DFT results

Compound & Space group & System & Method & Remark & Result \\
\hline
TaNiSi & F-43m, no. 216 & biaxially strained by +2% in the (001) plane & r2SCAN+rVV10 & - & density of states within about 0.2 eV of the Fermi energy 0.697 states/eV per atom; ⟨v_F⟩ 3.932 10⁵ m/s; orientationally averaged unscreened plasma frequency 4.661 eV; in-plane Drude plasma frequency 4.613 eV; c-axis Drude plasma frequency 4.756 eV; orientation-averaged ρλ product 9.610 10⁻¹⁶ Ω m² \\
Rb2ZrCl2Br4 & C2/m, no. 12 & uniaxial strain ε = -1% along [010] & DD-RSH-CAM & - & calculated direct band gap 5.631 eV \\
Pb4Cd2Se3S3 & C2 & - & r2SCAN & - & volumetric mass density 7.405 g/cc; average nearest-neighbor distance 2.852 Å; cell parameter a 7.286 Å; cell length b 12.54 Å; unit-cell parameter c 7.285 Å; interaxial angle β in the conventional cell 110.8 degrees \\
CaZrN2 & P4/nmm, no. 129 & - & PET-MAD-S 1.6 (machine-learned potential) & - & V/N 16.0 Å^3/atom \\
Zr3Zn & Pm-3m, no. 221 & - & LDA & - & density of states within about 0.2 eV of the Fermi energy 0.871 states/eV per atom \\
RbZnAlBr6 & P312, no. 149 & - & HSE06 & - & second-order elastic constant C33 17.51 GPa; second-order elastic constant C44 5.34 GPa; Poisson's ratio ν_H in the Hill approximation 0.309; isotropic aggregate V_P 2.684 km s⁻¹; isotropic aggregate V_S 1.411 km s⁻¹; Debye temperature from elastic constants 145.7 K \\
V2Te & I4/mmm, no. 139 & - & PBEsol & - & formation energy from the elements 0.04 eV per atom \\
Sr2BN2I & R-3m, no. 166 & - & BEEF-vdW & - & electron effective mass 0.39 m_0 \\
BaSbAsO6 & P312, no. 149 & pressure: 8 GPa & TPSS & - & V/N 14.0 Å^3/atom \\
TaV3 & Fm-3m, no. 225 & - & r2SCAN+SOC & - & calculated energy gap 0.00 eV \\
Ba2Pd3 & Immm & on the lattice of Sr2Pd3 & HSE06 & - & density of states within about 0.2 eV of the Fermi energy 0.162 states/eV per atom \\
InGaZnO4 & R3m & +2% uniaxial strain along [0001], other dimensions held & r2SCAN & - & average nearest-neighbor distance 1.998 Å; minimum first-shell coordination distance d_min of Ga 1.911 Å; first-shell Ga bond distance (max.) 1.995 Å \\
Zn4OTe2S & P-42m, no. 111 & - & LDA & doubtful: it includes the strain energy of another functional's geometry & formation energy from the elements -0.63 eV per atom \\
Ta3TiRh4 & I4/mmm, no. 139 & - & HSE12s & - & density of states within about 0.2 eV of the Fermi energy 0.709 states/eV per atom \\
Mo2Ge & I4/mcm, no. 140 & - & r2SCAN & - & cell parameter a 6.028 Å; unit-cell parameter c 5.053 Å; volumetric mass density 9.570 g/cc; average nearest-neighbor distance 2.533 Å; average bond length from Ge to its 10 closest atoms 2.604 Å \\
In5As2Sb3 & I-4m2, no. 119 & - & r2SCAN & - & min. optical phonon freq. at Γ (imag. as negative) 35.98 cm-1; orientation-averaged phonon thermal conductivity at 300 K 10.28 W/mK; κ_L perpendicular to c at 300 K 11.51 W/mK; isotopically pure lattice thermal conductivity κ_pure at 300 K, averaged over x, y and z 10.31 W/mK \\